Calculated properties

Q: What does r2SCAN+rVV10 give for Ba2Pd (Pnma)?
A: The magnetic moment is 0.00 μ_B/atom.

Q: What does HSE06 give for BeCu2GeTe4 (I-42m) (temperature: 300) (remark: k-mesh untested)?
A: The κL along the highest-κL direction (BTE, HSE06, 300 K) is 13.22 W/m-K, the κL,avg (300 K, isotopically pure, BTE, HSE06) is 12.36 W/m-K, the lattice thermal conductivity along the a axis at 300 K from the Boltzmann transport equation with HSE06 is 13.22 W/m-K, the b-axis lattice thermal conductivity at 300 K (HSE06, phonon BTE) is 13.22 W/m-K and the κL,c (300 K, BTE, HSE06) is 9.64 W/m-K.

Task: estimate the HSEsol, of the electrons alone, at long wavelengths result for CdTe3Zn2 (Cc).
Answer: optical anisotropy Δn 0.011 and refractive index 2.720

Task: estimate the r²SCAN result for Co4Sc5Zr (P4/mmm).
Answer: formation energy from the elements -0.27 eV atom⁻¹